DFT results

compound & symmetry & system & method & remark & calculated largest eigenvalue gap in the neighborhood of the Fermi level [eV] & calculated E$_{gap}$ (HOMO-LUMO) [eV] & expt. \\
\hline
zinc-blende InP & F-43m & neutral O interstitial, 32-atom cell & PBEsol & - & 0.570 & 0.570 & undoped InP (F-43m): band gap = 1.35 eV (300 K) \\
InS & - & tellurium-on-sulfur substitution in a sheet, 1-in-18 replacement & HSE06+D3(BJ) & - & 2.818 & 2.818 & - \\
Al$_{2}$PAs & R3m, #160 & - & HSE06+D3(BJ) & - & 2.050 & 2.050 & - \\
Li$_{2}$S & Immm, #71 & +3.6% biaxial strain in the (110) plane & PBEsol & - & 3.131 & 3.131 & - \\
Mg$_{2}$SnSiN$_{4}$ & Ama2, #40 & - & mBJ & - & 1.822 & 1.822 & - \\
rock-salt ZnO & Fm-3m & neutral O vacancy, 32-atom cell & PBE & - & 1.202 & 1.202 & undoped ZnO (P63mc): band gap = 3.2 eV (bulk) \\
ZrSiC$_{2}$ & P6$_{3}$mc, #186 & biaxially strained by +1% in the ordered crystal's own (0001) plane & B3LYP & - & 2.134 & 2.134 & - \\
α-AgCuPO$_{4}$ & - & neutral silver on the phosphorus site, simulation box of 28 atoms & PBEsol & doubtful: the cell isn't fully relaxed & 1.177 & 0.000 & - \\